Calculated properties

compound; symmetry; system; theory; result; lab value
Na4Ag6Hg2S7; Fmm2; -; r2SCAN meta-GGA; "crystal density 5.46 g/cc; energy above the convex hull of competing phases 36 meV atom⁻¹; E_coh 2.79 eV/atom"; -
Li2AgAs; P63mc; -; r2SCAN meta-GGA; "crystal density 4.91 g/cc; energy above the convex hull of competing phases 7 meV atom⁻¹; E_coh 2.77 eV/atom"; -
Cu2PtCl6; R-3; -; r2SCAN meta-GGA; electronic contribution to the dielectric constant from r2SCAN 7.73; -
LiFe2RuO6; R3; -; r2SCAN+rVV10; cell volume per atom 10.0 Å³/atom; -
KOsO3; R-3m; -; r2SCAN meta-GGA; "crystal density 6.74 g/cc; energy above the convex hull of competing phases 45 meV atom⁻¹; E_coh 4.93 eV/atom"; -
YTl; P4/mmm; -; r2SCAN meta-GGA; net magnetization 0.00 μ_B/atom; -
Bi2TeSe2; Pnma; -; r2SCAN+rVV10; "crystal density 7.43 g/cc; energy above the convex hull of competing phases 47 meV atom⁻¹; E_coh 2.94 eV/atom"; Bi2TeSe2 (skippenite, R-3m): density = 7.94 g/cm³ (calculated from X-ray cell)
NaLu2OF5; P1; -; r2SCAN meta-GGA; cell volume per atom 11.5 Å³/atom; -
Y4MgSe3S4; Cm; -; r2SCAN meta-GGA; E_form -2.14 eV/atom; -
cubic barium fluoride; -; (111) surface; r2SCAN meta-GGA; specific surface energy 0.35 J m-2; surface energy = 0.28 J/m² (single crystal, (111) face, low temperature, cleavage)
Hf2RuAu2; I4/mmm; -; r2SCAN meta-GGA; B0 181 GPa; -
B2O3; C2; -; TASK; calculated offset of the lowest direct gap above the band gap from the TASK meta-GGA 0.08 eV; -